Formula & Symmetry & Functional & Mixing enthalpy with respect to P-31m TiPd2O6 and P-31m HfPd2O6 [meV per atom] \\
\hline
HfO12Pd4Ti & C2/m & HSE06 & 9.321 \\